Q: What does DFT-r2SCAN give for CaIrSi2 (Cmcm)?
A: The ω_log (r2SCAN) is 12.7 meV, the λL (clean limit, r2SCAN) is 48 nm, the ξ0 (clean limit, r2SCAN) is 168 nm, the relative width of the superconducting gap distribution on the Fermi surface (r2SCAN functional) is 69 % and the λep⟨(ħω)²⟩ with the r²SCAN functional is 321 meV².